Q: What does ωB97M-V/C-PCM//B3LYP-D4 give for the H2SO4-induced splitting of the Si–N bond in a water-solvated silicon nitride cluster (Si(NHSiH3)3-NH2) (reactants plus 3 explicit H2O, preformed etchant complex conc. 1 M, associative mechanism, alt. to lowest path found) (remark: this method missed its lab check; rough, as a constrained structure stands in for a saddle; ωB97M-V's Si-N barriers are far below those from measured etch rates)?
A: The largest free energy barrier at 25 °C measured from the reactants or any preceding minimum is 63.5 kJ mol⁻¹.

Task: estimate the optB88-vdW//r²SCAN+rVV10 result for the reaction O-H* + Hf(MeCp)2Me(OMe) → O-Hf(MeCp)2(OMe)* + CH4 (Hf(MeCp)2Me(OMe) = methoxo(methyl)bis(methylcyclopentadienyl)hafnium) on hydroxylated m-ZrO2(-111) slab carrying 4.5 bridging OH per nm² (1.33 nm² surface unit cell) (remark: r2SCAN+rVV10 missed its lab check on barriers; other bonds change too).
Answer: TS energy relative to separated reactants -0.97 eV

Task: estimate the r²SCAN on r²SCAN+rVV10 geometries result for Al in place of Ga at the 180° domain wall on (10-10) in wurtzite GaN (the zigzag inversion boundary IDB*, charge 0, one defect per 99 Å² of wall, wall moving held flat) (remark: not checked against measurements).
Answer: Eb (wall step through the defect, easier direction) 3.497 eV, activation energy for the domain wall to step through the defect (harder direction) 3.517 eV, highest overall energy barrier for domain-wall motion past the defect in the easier direction 3.497 eV, ΔE_barrier for the DW to pass the defect, overall, harder direction 3.517 eV and energy barrier for moving the defect-free domain wall over the same wall area 3.418 eV

Task: estimate the r²SCAN-D4//ωB97X-D3(BJ) result for the splitting of a free CH2ClI molecule into neutral CHClI and H fragments (remark: not checked against measurements).
Answer: bond cleavage energy at 0 K 3.83 eV

Task: estimate the r²SCAN result for the oxygen vacancy (VO) in wurtzite BeO [P63mc] (charge state -2) (remark: leaves out electrons in basins with no nucleus).
Answer: average partial charge from Bader analysis of 2 beryllium atoms 1.2 Å away from the defect center 1.59 e, Bader charge of one Be atom 1.6 Å from the defect center 1.66 e, Bader charge of one Be atom 1.7 Å from the defect center 0.34 e, Bader charge of one Be atom 2.1 Å from the defect center 1.66 e, average partial charge from Bader analysis of 2 oxygen atoms 2.6 Å away from the defect center -1.74 e and average partial charge from Bader analysis of 5 oxygen atoms 2.7 Å away from the defect center -1.74 e

Q: What does r²SCAN give for Ta at the Σ3 (112)[1-10] symmetric tilt grain boundary in bcc Mo (one solute atom per 0.73 nm²) (remark: this method missed its lab check)?
A: The E_seg,min (from a bulk Mo substitutional site, negative if bound) is 0.03 eV.

Q: What does HSE06 give for Cu on Zn's site in wurtzite ZnO [P63mc] (charge 0, spin 1/2, about Cs symmetry, nucleus: O with 3 Zn at 1.96 to 1.97 Å and 1 Cu at 2.01 Å, 2.01 Å from the atom with the most spin) (remark: its structure isn't quite that of the measured centre)?
A: The ¹⁷O HFC principal value Aii (lowest in magnitude) is -0.49 MHz, the oxygen-17 hyperfine interaction tensor eigenvalue with the middle absolute value is 0.56 MHz, the principal component of A(¹⁷O) with the largest absolute value is -12.4 MHz and the core spin-polarisation contribution to A_iso(¹⁷O) is 2.92 MHz.

Q: What does HSE06 give for gallium substituting for aluminum (GaAl) in In3AlAs4 [P-43m] (ordered alloy)?
A: The single stable charge state of the dopant is 0.00 e.

Task: estimate the r²SCAN + T-matrix and Boltzmann transport result for germanium at a substitutional site (GeSi) in diamond cubic Si (N_defect = 1E+20 cm-3, zero defect charge) (remark: this method missed its lab check).
Answer: average mass-only phonon-defect scattering rate at 1 THz 0.072 ns⁻¹, average mass-only phonon-defect scattering rate at 1.5 THz 0.43 ns⁻¹, average mass-only phonon-defect scattering rate at 2 THz 1.8 ns⁻¹, average mass-only phonon-defect scattering rate at 3 THz 35 ns⁻¹, average mass-only phonon-defect scattering rate at 4 THz 81 ns⁻¹ and average mass-only phonon-defect scattering rate at 6 THz 39 ns⁻¹

Q: What does r²SCAN+rVV10 give for the reaction P-O + HCl → P-Cl + H-O of one molecule with one P-O bond in phosphosilicate glass with one P to eight Si (modelled as Si32P4O74) (at one 1.56 Å bond picked as typical, with the attacked P bonded to 4 O, and the leaving O to 1 P and 1 Si at an angle of 144° to the bond, in the product) (remark: the glass is a bond-switching model)?
A: The P–O distance (attacked atom to leaving atom) is 3.04 Å, the P–Cl distance (attacked atom to the molecule's Cl) is 2.02 Å, the distance of the transferred hydrogen atom from the molecule's chlorine atom is 5.41 Å and the d(O_leaving–H_transferred) is 0.97 Å.

Task: estimate the scalar-relativistic Hartree-Fock result for an isolated system of one neutral iodine atom and one neutral mercury atom (lowest electronic state found, head-on collision, vs. center-of-mass energy) (remark: not checked against measurements).
Answer: distance of closest approach at 1 eV 2.284 Å, distance of closest approach at 3 eV 2.112 Å, distance of closest approach at 10 eV 1.860 Å, distance of closest approach at 30 eV 1.595 Å, distance of closest approach at 100 eV 1.300 Å and distance of closest approach at 300 eV 1.047 Å

Q: What does DD-r²SCAN give for silver at an interstitial site (Ag_i) in α-quartz SiO2 [P3221] (lowest-energy structure taken separately for each charge) (remark: not checked against measurements)?
A: The P_min (q = +1, EF at VBM), lowest principal value of the elastic dipole tensor Pij (P > 0 for expansion) is 2.2 eV, the intermediate principal double-force moment of the defect (elastic dipole, positive = expansive), charge +1, Fermi level at the top of the valence band is 2.6 eV and the largest principal value of the elastic dipole tensor in charge state +1 with the Fermi level at the VBM (positive for lattice expansion) is 8.7 eV.